Cd4SSeTe2 (P3m1) by GGA-PBEsol (remark: without LO-TO splitting) -> highest-frequency Γ mode without LO–TO splitting 265 1/cm
LuGa4N5 (I4/m) by r2SCAN+D3(BJ)-ATM (remark: without LO-TO splitting) -> highest-frequency Γ mode without LO–TO splitting 691 1/cm
HfZr4Ag (P4/mmm) by r²SCAN (remark: without LO-TO splitting) -> highest-frequency Γ mode without LO–TO splitting 181 1/cm
SnVS4 (P2/m) by rVV10 (remark: without LO-TO splitting) -> highest-frequency Γ mode without LO–TO splitting 311 1/cm
AlB2-type TiB2, uniaxial [11-20] strain of -2.25% by r²SCAN (remark: without LO-TO splitting) -> highest-frequency Γ mode without LO–TO splitting 961 1/cm
Ti3AlB4 (Pmmm) by GGA-PBEsol (remark: without LO-TO splitting) -> highest-frequency Γ mode without LO–TO splitting 870 1/cm
MgZnSc4O8 (R3m) by PET-MAD-S 1.6 (machine-learned potential) (remark: without LO-TO splitting) -> highest-frequency Γ mode without LO–TO splitting 677 1/cm
PbCl4 (C2/c) by rVV10 (remark: without LO-TO splitting) -> highest-frequency Γ mode without LO–TO splitting 307 1/cm
HfGe3O8 (C2/m) by r²SCAN (remark: without LO-TO splitting) -> highest-frequency Γ mode without LO–TO splitting 832 1/cm
pyrite-type SnO2, applied [110]–[001] shear of +1.5% by PET-MAD-S 1.6 (machine-learned potential) (remark: without LO-TO splitting) -> highest-frequency Γ mode without LO–TO splitting 663 1/cm [lab value: unstrained SnO2 (rutile, P42/mnm): highest zone-centre phonon = 777 cm⁻¹ (single crystal, B2g mode)]
Sc2HgIn (Fm-3m) by HSE (remark: without LO-TO splitting) -> highest-frequency Γ mode without LO–TO splitting 190 1/cm
MgSnO3 (P21/m), +1.5% biaxial strain in the (001) plane by HSE06+D3(BJ) (remark: without LO-TO splitting) -> highest-frequency Γ mode without LO–TO splitting 780 1/cm
PtAl7 (P-1) by GGA-PBEsol (remark: without LO-TO splitting) -> highest-frequency Γ mode without LO–TO splitting 363 1/cm
BaSe2S (P-421m), uniaxial [100] strain of -2% by HSE (remark: without LO-TO splitting) -> highest-frequency Γ mode without LO–TO splitting 394 1/cm
stannite BeCu2SnSe4 by GGA-PBEsol (remark: without LO-TO splitting) -> highest-frequency Γ mode without LO–TO splitting 509 1/cm
InAl4As2Sb3 (Cm), uniaxial [010] strain of -2% by HSE (remark: without LO-TO splitting) -> highest-frequency Γ mode without LO–TO splitting 352 1/cm